Compound	Symmetry	System	Method	Ionization potential [eV]
Hf2N2O	C2/c	(001) surface, 7.2 Å film	LDA	7.35
GaS	-	sheet	SCAN	6.55